Computed values

- CCs4I3N (Cm): r²SCAN bulk modulus K 13 GPa
- Al4Bi4Sc (P21/c): r2SCAN+rVV10 D_calc 7.11 g/cc, E_compound − E_competing phases 43 meV atom⁻¹, atomization energy per atom 3.44 eV/atom, DOS at E_F 0.24 per eV per atom
- N4TiV3 (P63/mmc): r²SCAN (remark: the magnetic order is undecided) net spin moment 0.08 μ_B/atom
- bismuth indate (C2/c): HSE06 theoretical bandgap energy 4.18 eV
- Al2MoO6 (P1): r²SCAN theoretical E_g (direct) 3.12 eV
- BBa3Br3O3 (P-1): HSE06 theoretical bandgap energy 5.50 eV
- GaPt3Ru3 (R-3m), no spin: r²SCAN theoretical bandgap energy 0.00 eV
- β-sodium tetrahydridoborate(001) slab (P42/nmc): r²SCAN E_surf 0.19 J/m^2